First-principles data

Calculations on tetragonal CsAuCl3 perovskite in I4/mmm with r2SCAN+rVV10 yield a mean Bader basin volume (Cs) of 38.0 Å³, a mean Bader basin volume (Au) of 20.0 Å³ and a mean Bader basin volume (Cl) of 29.1 Å³. With r2SCAN, we obtain for GaInZn₂O₅ in Cm a mean Bader basin volume (Zn) of 10.1 Å³, a mean Bader basin volume (In) of 11.8 Å³, a mean Bader basin volume (Ga) of 8.4 Å³ and a mean Bader basin volume (O) of 13.1 Å³. With r2SCAN, we obtain for Ag5GaAl2 in Immm a mean Bader basin volume (Ag) of 18.4 Å³, a mean Bader basin volume (Ga) of 19.9 Å³ and a mean Bader basin volume (Al) of 12.5 Å³. With r2SCAN, we obtain for Li2RhAl in F-43m a mean Bader basin volume (Li) of 3.2 Å³, a mean Bader basin volume (Rh) of 34.5 Å³ and a mean Bader basin volume (Al) of 12.0 Å³. With r2SCAN, we obtain for RuNiCaGe₂ in I-4m2 a mean Bader basin volume (Ca) of 13.3 Å³, a mean Bader basin volume (Ni) of 14.3 Å³, a mean Bader basin volume (Ru) of 19.6 Å³ and a mean Bader basin volume (Ge) of 19.2 Å³. With r2SCAN+U+rVV10, we obtain for MnKRbI₄ in P2₁/m a mean Bader basin volume (Rb) of 30.7 Å³, a mean Bader basin volume (K) of 23.3 Å³, a mean Bader basin volume (Mn) of 16.1 Å³ and a mean Bader basin volume (I) of 56.6 Å³. With r2SCAN, we obtain for V2Mn3Si in Cmmm a mean Bader basin volume (V) of 11.5 Å³, a mean Bader basin volume (Mn) of 13.4 Å³ and a mean Bader basin volume (Si) of 16.6 Å³. With r2SCAN, we obtain for Na₂Ca₃B₅O₁₈S₂H₂Cl in C2/c a mean Bader basin volume (O) of 14.8 Å³.